Within rev-vdW-DF2, O3 on 1 ML fcc-site H preadsorbed on Ru(0001) (molecular adsorption, coverage 0.99 nm⁻²) (remark: at best metastable, as a reacted form is lower in r2SCAN+rVV10; a bond of the surface opens) is found to have a shortest O-Ru bond length between adsorbate and surface of 2.03 angstrom.
MeSO3H adsorbed on bare RuO2(110) (coverage 0.85 per nm², reacted: split into CH3SO3 (on Ru) and H (on O), 1 O-H bond opened) was studied in r²SCAN+rVV10 (remark: the slab's magnetism is unchecked; the slab's magnetism is probably much exaggerated), where its shortest O-Ru bond length between adsorbate and surface equals 2.08 angstrom, its shortest H-O bond length between adsorbate and surface equals 0.97 angstrom and its shortest hydrogen bond donated by surface O-H groups, H···O distance equals 2.06 angstrom.